Simulation summary

formula & symmetry & case & functional & remark & ΔE_rxn per atom removed (overall reaction) [eV] \\
\hline
bixbyite-structure In2O3(111) fluorinated to 3.4 F per nm² & - & reaction In* + 3 F* + 2 Htfac(g) → In vacancy + InF(tfac)2(g) + 2 HF(g) (tfac = trifluoroacetylacetonate) at a top In atom (originally bonded to 3 O and 3 F), 1.78 nm² supercell & rev-vdW-DF2//r2SCAN+rVV10 & r2SCAN+rVV10 missed its lab check on which materials etch & 4.54 \\
crystalline ZrF4 & C2/c & etch reaction ZrF4(s) + 3 Htfac(g) → ZrF(tfac)3(g) + 3 HF(g) (tfac = trifluoroacetylacetonate) & HSE06-D3(BJ)//r2SCAN+rVV10 & only r2SCAN+rVV10 has a lab check's verdict & 2.04 \\
bulk HfF4 & C2/c & etch reaction HfF4(s) + 2 N2H4(g) → HfF4(N2H4)2(g) & rev-vdW-DF2//r2SCAN+rVV10 & only r2SCAN+rVV10 has a lab check's verdict & -0.09 \\
(110) facet of α-PdCl2 & - & reaction Pd* + 2 Cl* + H(Me2amd)(g) → Pd vacancy + PdCl(Me2amd)(g) + HCl(g) (Me2amd = N,N'-dimethylacetamidinate) at a top Pd atom (originally bonded to 4 Cl), 1.55 nm² supercell & RPBE//r2SCAN+rVV10 & r2SCAN+rVV10 missed its lab check on which materials etch & 1.93 \\
fluorinated m-HfO2(-111), F areal density 18.3 × 10¹⁴ cm⁻² & - & reaction Hf* + 4 F* + 2 NMe3(g) → Hf vacancy + HfF4(NMe3)2(g) at a top Hf atom (originally bonded to 6 F; already out on the surface, 6.3 Å from its lattice site), rebuilt surface, 1.31 nm² simulation cell & ωB97M-V//r2SCAN+rVV10 & not checked against measurements; the surface has many rebuilt forms, and lower ones may exist; the surface is metastable, as it has a lower form & 0.28 \\
bulk LiF & Fm-3m & etch reaction LiF(s) + iPrOH(g) → Li(OiPr)(g) + HF(g) & ωB97M-V//r2SCAN+rVV10 & only r2SCAN+rVV10 has a lab check's verdict & 3.65 \\
(01-12) GaF3 at the fivefold site & - & reaction Ga* + 3 F* + 3 Hdmae(g) → Ga vacancy + Ga(dmae)3(g) + 3 HF(g) (dmae = 2-dimethylaminoethoxide) at a top Ga atom (originally bonded to 5 F), 2.01 nm² supercell & RPBE//r2SCAN+rVV10 & r2SCAN+rVV10 missed its lab check on which materials etch & 2.80 \\
(10-14) surface of CoCl2 with one extra CoCl2 unit & - & reaction Co* + 2 Cl* + THF(g) → CoCl2(THF)(g) at the added Co atom (originally bonded to 4 Cl), 1.49 nm² supercell & rev-vdW-DF2//r2SCAN+rVV10 & not checked against measurements & 0.37 \\
crystalline FeF3 & R-3c & etch reaction FeF3(s) + HBr(g) → FeF2Br(g) + HF(g) & rev-vdW-DF2//r2SCAN+rVV10 & only r2SCAN+rVV10 has a lab check's verdict & 1.79 \\
(100) ScF3 at the fivefold site & - & reaction Sc* + 3 F* + Htfac(g) → Sc vacancy + ScF2(tfac)(g) + HF(g) (tfac = trifluoroacetylacetonate) at a top Sc atom (originally bonded to 5 F), 1.62 nm² supercell & rev-vdW-DF2//r2SCAN+rVV10 & r2SCAN+rVV10 missed its lab check on which materials etch; includes a rearrangement of the surface; the vacancy's form may be peculiar to r2SCAN+rVV10 & 4.32 \\
fluorinated (110) face of rutile-phase SnO2 carrying 9.3 fluorine atoms per square nanometer & - & reaction Sn* + 4 F* + Zn(C2H5)2(g) → Sn vacancy + SnF3(C2H5)(g) + ZnF(C2H5)(g) at a top Sn atom (originally bonded to 5 O and 1 F), 1.29 nm² supercell & RPBE//r2SCAN+rVV10 & r2SCAN+rVV10 missed its lab check on which materials etch; sensitive to the slab's thickness & 1.67 \\
(001) surface of SnF4 & - & reaction Sn* + 4 F* + 4 Ga(NMe2)3(g) → Sn vacancy + Sn(NMe2)4(g) + 4 GaF(NMe2)2(g) at a top Sn atom (originally bonded to 6 F), 1.65 nm² supercell & ωB97M-V//r2SCAN+rVV10 & r2SCAN+rVV10 missed its lab check on which materials etch & 3.63 \\
(-111) surface of HfF4 & - & reaction Hf* + 4 F* + CH4(g) → Hf vacancy + HfF3(CH3)(g) + HF(g) at a top Hf atom (originally bonded to 6 F), 1.78 nm² supercell & rev-vdW-DF2//r2SCAN+rVV10 & r2SCAN+rVV10 missed its lab check on which materials etch & 4.55 \\
crystalline CdF2 & Fm-3m & etch reaction CdF2(s) + C2H6(g) → CdF(C2H5)(g) + HF(g) & RPBE//r2SCAN+rVV10 & only r2SCAN+rVV10 has a lab check's verdict & 2.04 \\
crystalline NiF2 & P42/mnm & etch reaction NiF2(s) + CH3OH(g) → NiF(OCH3)(g) + HF(g) & HSE06-D3(BJ)//r2SCAN+rVV10 & only r2SCAN+rVV10 has a lab check's verdict & 3.34 \\
(111) surface of β-PbF2 & - & reaction Pb* + 2 F* + CO(g) → Pb vacancy + PbF2(CO)(g) at a top Pb atom (originally bonded to 7 F), 1.35 nm² supercell & rev-vdW-DF2//r2SCAN+rVV10 & not checked against measurements; the vacancy's form may be peculiar to r2SCAN+rVV10 & 3.13 \\